We ran DFT-PBEsol on Ni$_{5}$Ag$_{3}$ in Fmmm, No. 69 (-2.4% strain applied along the [100] axis) and found that its volume is 12.6 Å³/atom.
We ran MACE-MPA-0 (machine-learned potential) on Ti$_{3}$Rh$_{2}$Cu in P$\bar{3}$m1, No. 164 and found that its volume is 14.9 Å³/atom.